First-principles data

Within r²SCAN, HfCrSi in Pnma, no. 62 is found to have a mass density of 9.05 g cm⁻³, a formation energy ΔE_cp relative to the most competing phases of -28 meV atom⁻¹, a cohesive energy of 5.46 eV per atom and a DOS at the Fermi level of 0.53 per eV per atom.

ordered Hf0.25Ti0.75 in P6_3/mmc, no. 194 was studied in r²SCAN, where its root mean square Fermi velocity equals 3.30 10⁵ m/s, its plasma frequency for light polarized along a equals 3.60 eV, its plasma frequency along the b axis equals 3.60 eV and its plasma frequency along the c axis equals 3.60 eV.

Within r²SCAN, ordered Cd0.8Zn0.2O in I-4, no. 82 is found to have a phononic thermal conductivity κ_ph parallel to the crystallographic a axis at room temperature from the BTE at the r2SCAN level of 7.97 W/mK, a κ_L along b at room temperature (r2SCAN, phonon BTE) of 7.97 W/mK, a c-axis κ_lat at room temperature from first-principles Boltzmann transport (r²SCAN) of 7.51 W/mK, a phonon mean free path at 50% cumulative lattice thermal conductivity at room temperature (BTE, r2SCAN) of 56.5 nm, an isotopically pure average lattice thermal conductivity at room temperature (r2SCAN, BTE) of 7.98 W/mK and a r2SCAN BTE 4ph share of heat-carrying phonon scattering at room temperature of 14.4 %.

Within HSE06, K2CuBr3 in Pnma, no. 62 is found to have a magnetization M of 0.0 μ_B/atom.

thortveitite-type scandium disilicate was studied in HSE06 with independent particles, at 248 nm, where its Δn at 248 nm (HSE06 bands, for hν < direct E_g) equals 0.076 and its HSE06 refractive index at 248 nm (for photon energies below the direct gap) equals 1.87.

Within HSE06, Si2Te in Cmcm, no. 63 is found to have a calculated electronic band gap of 0.0 eV.

Cr5Si in Cmmm, no. 65 was studied in GGA-PBEsol, where its average volume per atom equals 11 Å^3/atom.

YSc3O6 in P21/m was studied in G0W0 with spin-orbit coupling, where its calculated electronic band gap equals 4.9 eV.